Calculated properties

The etch step (*O)2Si(OH)2 + HF(g) → (*O)SiF(OH)2 + *OH (HF breaking the Si-O back bond, with a neighbouring group of the surface as the proton's relay) on hydroxylated α-quartz SiO2(0001) with 9.7 geminal silanols per nm² (surface unit cell of 1.44 nm²) was studied in transition-state theory on RPBE//r²SCAN+rVV10 (remark: r2SCAN+rVV10 missed its lab check on barriers; a higher saddle may lie on the way), where its log10 of the rate of crossing the barrier in s⁻¹ (from the gas at 1 Torr, per free site, 25 °C) equals -27.0, its log10 of the rate of crossing the barrier in s⁻¹ (from the gas at 1 Torr, per free site, 250 °C) equals -14.6, its log10 of the rate of crossing the barrier in s⁻¹ (from the gas at 1 Torr, per free site, 600 °C) equals -7.9, its log10 of the rate constant of crossing the barrier in s⁻¹ (from the adsorbed state, 25 °C) equals -21.1 and its log10 of the rate constant of crossing the barrier in s⁻¹ (from the adsorbed state, 250 °C) equals -6.9. Within transition-state theory on r²SCAN+rVV10, the reaction N-H* + WF6 → N-WF5* + HF (first ligand exchange) on β-Si3N4 (0001) surface with NH2 and NH densities of 6.0 and 6.0 nm⁻², respectively (surface cell area 1.50 nm²) (remark: this method missed its lab check on barriers; other bonds change too) is found to have a log10 of the rate of crossing the barrier in s⁻¹ (from the gas at 1 Torr, per free site, 200 °C) of 1.0, a log10 of the rate of crossing the barrier in s⁻¹ (from the gas at 1 Torr, per free site, 300 °C) of 0.9, a log10 of the rate of crossing the barrier in s⁻¹ (from the gas at 1 Torr, per free site, 400 °C) of 0.9, a log10 of the rate constant of crossing the barrier in s⁻¹ (from the adsorbed state, 100 °C) of 0.3, a log10 of the rate constant of crossing the barrier in s⁻¹ (from the adsorbed state, 200 °C) of 3.0 and a log10 of the rate constant of crossing the barrier in s⁻¹ (from the adsorbed state, 300 °C) of 4.8. Within transition-state theory on r²SCAN+rVV10, the reaction H(g) + Cl* → HCl(g) (abstraction by a radical) at a surface Si atom on Cl-covered Si(001)-2×1, strained by −1.5% in its plane (2.29 nm² cell) (remark: this method missed its lab check on barriers) is found to have a log10 of the rate of crossing the barrier in s⁻¹ (from the gas at 1 Torr, per free site, 400 °C) of 4.5, a log10 of the rate of crossing the barrier in s⁻¹ (from the gas at 1 Torr, per free site, 600 °C) of 4.8, a log10 of the rate of crossing the barrier in s⁻¹ (from the gas at 1 Torr, per free site, 800 °C) of 5.1 and a log10 of the rate of crossing the barrier in s⁻¹ (from the gas at 1 Torr, per free site, 1000 °C) of 5.2. The ligand transfer O* + SO2Cl2 → O-SO2Cl* + Cl*, which hands Cl to a top Mo atom (originally bonded to 6 O) on bare (010) surface of α-MoO3 (surface unit cell of 1.29 nm²) was studied in transition-state theory on r²SCAN+rVV10 (remark: not checked against measurements; a lower path may exist; the slab may be too thin), where its log10 of the rate of crossing the barrier in s⁻¹ (from the gas at 1 Torr, per free site, 150 °C) equals -24.3, its log10 of the rate of crossing the barrier in s⁻¹ (from the gas at 1 Torr, per free site, 250 °C) equals -19.5, its log10 of the rate of crossing the barrier in s⁻¹ (from the gas at 1 Torr, per free site, 350 °C) equals -16.3, its log10 of the rate constant of crossing the barrier in s⁻¹ (from the adsorbed state, 150 °C) equals -16.6, its log10 of the rate constant of crossing the barrier in s⁻¹ (from the adsorbed state, 250 °C) equals -11.2 and its log10 of the rate constant of crossing the barrier in s⁻¹ (from the adsorbed state, 350 °C) equals -7.4. The reaction GeH4(g) + H* → GeH3* + H2(g) (exchange with a surface group; the molecule's Ge atom gives one of its own H atoms to the leaving group, and takes the surface's) at a surface Ge atom next to Ge on Si(001)-(2×1)-H surface (surface cell area 2.36 nm²) was studied in transition-state theory on RPBE//r²SCAN+rVV10 (remark: not checked against measurements; a lower path may exist), where its log10 of the rate of crossing the barrier in s⁻¹ (from the gas at 1 Torr, per free site, 400 °C) equals -11.4, its log10 of the rate of crossing the barrier in s⁻¹ (from the gas at 1 Torr, per free site, 600 °C) equals -7.5, its log10 of the rate of crossing the barrier in s⁻¹ (from the gas at 1 Torr, per free site, 800 °C) equals -5.1 and its log10 of the rate of crossing the barrier in s⁻¹ (from the gas at 1 Torr, per free site, 1000 °C) equals -3.3. Within transition-state theory on HSE06-D3(BJ)//r²SCAN+rVV10, the reaction SiHCl3(g) → SiHCl2* + Cl* (dissociative adsorption) at the two atoms of one dimer (bare Si and bare Si) on H-precovered Si(001)-(2×1), reaction site excepted, with one P atom in the subsurface directly under the site (surface cell area 2.36 nm²) (remark: r2SCAN+rVV10 missed its lab check on barriers) is found to have a log10 of the rate of crossing the barrier in s⁻¹ (from the gas at 1 Torr, per free site, 400 °C) of 2.4, a log10 of the rate of crossing the barrier in s⁻¹ (from the gas at 1 Torr, per free site, 600 °C) of 2.0, a log10 of the rate of crossing the barrier in s⁻¹ (from the gas at 1 Torr, per free site, 800 °C) of 1.9, a log10 of the rate of crossing the barrier in s⁻¹ (from the gas at 1 Torr, per free site, 1000 °C) of 1.8, a log10 of the rate constant of crossing the barrier in s⁻¹ (from the adsorbed state, 400 °C) of 9.4 and a log10 of the rate constant of crossing the barrier in s⁻¹ (from the adsorbed state, 600 °C) of 9.8. Within transition-state theory on HSE06-D3(BJ)//r²SCAN+rVV10, the reaction Ge2H6(g) → Ge2H5* + H* (dissociative adsorption) at neighbouring atoms of two dimers in one row (bare Ge and bare Ge) on clean Ge(001)-(2×1) (surface cell area 2.56 nm²) (remark: r2SCAN+rVV10 missed its lab check on barriers) is found to have a log10 of the rate of crossing the barrier in s⁻¹ (from the gas at 1 Torr, per free site, 300 °C) of 2.3, a log10 of the rate of crossing the barrier in s⁻¹ (from the gas at 1 Torr, per free site, 400 °C) of 2.0, a log10 of the rate of crossing the barrier in s⁻¹ (from the gas at 1 Torr, per free site, 500 °C) of 1.9, a log10 of the rate constant of crossing the barrier in s⁻¹ (from the adsorbed state, 300 °C) of 6.6, a log10 of the rate constant of crossing the barrier in s⁻¹ (from the adsorbed state, 400 °C) of 7.4 and a log10 of the rate constant of crossing the barrier in s⁻¹ (from the adsorbed state, 500 °C) of 7.9. Within transition-state theory on ωB97M-V//r²SCAN+rVV10, the reaction O-TiCl3* + H2O → O-TiCl2(OH)* + HCl (co-reactant's ligand exchange; following O-H* + TiCl4 → O-TiCl3* + HCl; the grafted Ti is bonded to one O and one OH of the surface) on amorphous InGaZnO4 with a surface OH concentration of 6.9 per nm² (surface cell area 1.16 nm²) (remark: r2SCAN+rVV10 missed its lab check on barriers; one patch of a glass that a learned potential made; the products lie above the transition state) is found to have a log10 of the rate of crossing the barrier in s⁻¹ (from the gas at 1 Torr, per free site, 100 °C) of 3.4, a log10 of the rate of crossing the barrier in s⁻¹ (from the gas at 1 Torr, per free site, 200 °C) of 3.1, a log10 of the rate of crossing the barrier in s⁻¹ (from the gas at 1 Torr, per free site, 300 °C) of 2.9, a log10 of the rate of crossing the barrier in s⁻¹ (from the gas at 1 Torr, per free site, 400 °C) of 2.8, a log10 of the rate constant of crossing the barrier in s⁻¹ (from the adsorbed state, 100 °C) of 4.3 and a log10 of the rate constant of crossing the barrier in s⁻¹ (from the adsorbed state, 200 °C) of 6.2. The reaction Al(CH3)3(g) + H* → Al(CH3)2* + CH4(g) (exchange with a surface group; the two bonds swap partners) at a surface Si atom on H-covered 4H-SiC(0001) (0.98 nm² cell) was studied in transition-state theory on rev-vdW-DF2//r²SCAN+rVV10 (remark: not checked against measurements), where its log10 of the rate of crossing the barrier in s⁻¹ (from the gas at 1 Torr, per free site, 1100 °C) equals -4.7, its log10 of the rate of crossing the barrier in s⁻¹ (from the gas at 1 Torr, per free site, 1350 °C) equals -3.9 and its log10 of the rate of crossing the barrier in s⁻¹ (from the gas at 1 Torr, per free site, 1600 °C) equals -3.3. Within transition-state theory on HSE06-D3(BJ)//r²SCAN+rVV10, the reaction PH3(g) → PH2* + H* (dissociative adsorption; PH2 goes to the Ga atom and H to the P atom) at two bonded surface atoms (bare Ga and bare P) on clean In0.5Ga0.5P (110) facet (surface cell area 1.36 nm²) (remark: r2SCAN+rVV10 missed its lab check on barriers; one random arrangement of the alloy) is found to have a log10 of the rate of crossing the barrier in s⁻¹ (from the gas at 1 Torr, per free site, 400 °C) of 0.1, a log10 of the rate of crossing the barrier in s⁻¹ (from the gas at 1 Torr, per free site, 550 °C) of 0.6, a log10 of the rate of crossing the barrier in s⁻¹ (from the gas at 1 Torr, per free site, 700 °C) of 1.0, a log10 of the rate constant of crossing the barrier in s⁻¹ (from the adsorbed state, 400 °C) of 3.6, a log10 of the rate constant of crossing the barrier in s⁻¹ (from the adsorbed state, 550 °C) of 5.2 and a log10 of the rate constant of crossing the barrier in s⁻¹ (from the adsorbed state, 700 °C) of 6.3. Within transition-state theory on RPBE//r²SCAN+rVV10, the reaction Ge2H6(g) → GeH3* + GeH3* (dissociative adsorption) at the two atoms of one dimer (bare Si and bare Si) on H-precovered Si(001)-(2×1), reaction site excepted, with one Ga atom in the subsurface directly under the site (surface cell area 2.36 nm²) (remark: r2SCAN+rVV10 missed its lab check on barriers) is found to have a log10 of the rate of crossing the barrier in s⁻¹ (from the gas at 1 Torr, per free site, 400 °C) of -3.4, a log10 of the rate of crossing the barrier in s⁻¹ (from the gas at 1 Torr, per free site, 600 °C) of -2.1, a log10 of the rate of crossing the barrier in s⁻¹ (from the gas at 1 Torr, per free site, 800 °C) of -1.3 and a log10 of the rate of crossing the barrier in s⁻¹ (from the gas at 1 Torr, per free site, 1000 °C) of -0.6. Within transition-state theory on RPBE//r²SCAN+rVV10, the reaction N-AlMe(OiPr)* + H → N-AlMe* + iPrOH (ligand's removal by a hydrogen atom; following N-H* + AlMe2(OiPr) → N-AlMe(OiPr)* + CH4; the grafted Al is bonded to one N and one NH2 of the surface) on AlN(10-10) with Al-NH2 and N-H surface groups, one on each top Al and N atom (surface cell area 0.93 nm²) (remark: not checked against measurements; the products lie above the transition state) is found to have a log10 of the rate of crossing the barrier in s⁻¹ (from the gas at 1 Torr, per free site, 100 °C) of -1.0, a log10 of the rate of crossing the barrier in s⁻¹ (from the gas at 1 Torr, per free site, 200 °C) of 0.2, a log10 of the rate of crossing the barrier in s⁻¹ (from the gas at 1 Torr, per free site, 300 °C) of 1.0 and a log10 of the rate of crossing the barrier in s⁻¹ (from the gas at 1 Torr, per free site, 400 °C) of 1.5. The reaction Ge2H6(g) → GeH3* + GeH3* (dissociative adsorption) at the two atoms of one dimer (bare Si and bare Si) on otherwise H-covered Si(001)-2×1, with one As atom just under the site (2.36 nm² cell) was studied in transition-state theory on r²SCAN+rVV10 (remark: this method missed its lab check on barriers), where its log10 of the rate of crossing the barrier in s⁻¹ (from the gas at 1 Torr, per free site, 400 °C) equals -0.6, its log10 of the rate of crossing the barrier in s⁻¹ (from the gas at 1 Torr, per free site, 600 °C) equals 0.1, its log10 of the rate of crossing the barrier in s⁻¹ (from the gas at 1 Torr, per free site, 800 °C) equals 0.5, its log10 of the rate of crossing the barrier in s⁻¹ (from the gas at 1 Torr, per free site, 1000 °C) equals 0.9, its log10 of the rate constant of crossing the barrier in s⁻¹ (from the adsorbed state, 400 °C) equals 7.4 and its log10 of the rate constant of crossing the barrier in s⁻¹ (from the adsorbed state, 600 °C) equals 8.6. The etch step *NH + HF(g) → F (on 1 Ti) + *NH-H (HF splitting its H-F bond; once the site has reacted with 1 HF) on bare TiN(100) (1.16 nm² cell) was studied in transition-state theory on r²SCAN+rVV10 (remark: not checked against measurements; a barrierless path may exist; a higher saddle may lie on the way), where its log10 of the rate of crossing the barrier in s⁻¹ (from the gas at 1 Torr, per free site, 600 °C) equals 4.0, its log10 of the rate constant of crossing the barrier in s⁻¹ (from the adsorbed state, 25 °C) equals -3.9, its log10 of the rate constant of crossing the barrier in s⁻¹ (from the adsorbed state, 250 °C) equals 3.5 and its log10 of the rate constant of crossing the barrier in s⁻¹ (from the adsorbed state, 600 °C) equals 7.4. The etch step CF4(g) → CF2 (on 1 O) + 2 F (each on 1 Ti) (CF4 breaking its C-F bond) on clean tetragonal SrTiO3(001) with TiO2 as the outermost layer (surface unit cell of 1.21 nm²) was studied in transition-state theory on HSE06-D3(BJ)//r²SCAN+rVV10 (remark: not checked against measurements), where its log10 of the rate of crossing the barrier in s⁻¹ (from the gas at 1 Torr, per free site, 25 °C) equals -34.0, its log10 of the rate of crossing the barrier in s⁻¹ (from the gas at 1 Torr, per free site, 250 °C) equals -18.6, its log10 of the rate of crossing the barrier in s⁻¹ (from the gas at 1 Torr, per free site, 600 °C) equals -10.3, its log10 of the rate constant of crossing the barrier in s⁻¹ (from the adsorbed state, 25 °C) equals -27.3, its log10 of the rate constant of crossing the barrier in s⁻¹ (from the adsorbed state, 250 °C) equals -10.6 and its log10 of the rate constant of crossing the barrier in s⁻¹ (from the adsorbed state, 600 °C) equals -1.6. The reaction PH3(g) → PH2* + H* (dissociative adsorption; PH2 goes to the Ga rest atom and H to the Ga adatom) at an adatom and the nearest rest atom (bare Ga and bare Ga) on bare GaN(0001)-2×2 surface with Ga adatoms (surface cell area 1.05 nm²) was studied in transition-state theory on r²SCAN+rVV10 (remark: this method missed its lab check on barriers), where its log10 of the rate of crossing the barrier in s⁻¹ (from the gas at 1 Torr, per free site, 900 °C) equals 4.7, its log10 of the rate of crossing the barrier in s⁻¹ (from the gas at 1 Torr, per free site, 1100 °C) equals 4.5, its log10 of the rate constant of crossing the barrier in s⁻¹ (from the adsorbed state, 700 °C) equals 9.7, its log10 of the rate constant of crossing the barrier in s⁻¹ (from the adsorbed state, 900 °C) equals 10.3 and its log10 of the rate constant of crossing the barrier in s⁻¹ (from the adsorbed state, 1100 °C) equals 10.7.